Computed values

[r²SCAN+rVV10] (110)-oriented tetrabromophosphonium tribromide surface (Pnma), half a plane of Br termination above half a plane of Br, Br, Br, half a plane of Br, half a plane of Br and P, from the bulk band edges: CBM depth below vacuum = 4.78 eV
[r²SCAN+U] (010)-oriented Y2AlCrO6 surface (P2_1/c), 2 O termination above Y, from the bulk band edges: CBM depth below vacuum = 2.13 eV
[r²SCAN+rVV10] (100)-oriented HgCd2Te2Se surface (Cmc2_1), HgSe termination above Cd, from the bulk band edges: CBM depth below vacuum = 4.91 eV
[hybrid DFT (HSE06)] (001)-oriented marcasite-type ruthenium diantimonide surface, RuSb2 termination above RuSb2, from the bulk band edges: CBM depth below vacuum = 4.03 eV
[hybrid DFT (HSE06)] (0001)-oriented BaMg2Bi2 surface (P-3m1), half a plane of Ba termination above Bi, from the bulk band edges (remark: The ionisation energy lies outside the usual range, so it may be wrong): CBM depth below vacuum = 0.64 eV
[r²SCAN+U] (010)-oriented CuNiF4 surface (P2_1/c), 2 F termination above CuNi, from the bulk band edges: CBM depth below vacuum = 6.13 eV
[hybrid DFT (HSE06)] (010)-oriented orthorhombic gadolinium orthoaluminate surface, half a plane of GdO termination above O, from the bulk band edges: CBM depth below vacuum = -1.79 eV
[hybrid DFT (HSE06)] (10-10)-oriented NiAs-type magnesium telluride surface (P6_3/mmc), Te termination above 2 Mg, from the bulk band edges: CBM depth below vacuum = 4.58 eV